{"compound": "cubic La2O3", "space_group": "Ia-3", "system": "interstitial Ar", "method": "r2SCAN", "remark": "the guest may have taken a host atom's site", "Bader charge on Ar for defect charge state q = +2 [e]": -0.04}